DFT results

Ta4BTe5 [C2/m] by DFT-r2SCAN -> wavelength (dip in reflectance) 420 nm, reflectance (dip in reflectance) 38 %
Ti₃P [I4̄, No. 82] by DFT-r2SCAN -> volume 15.3 Å³/atom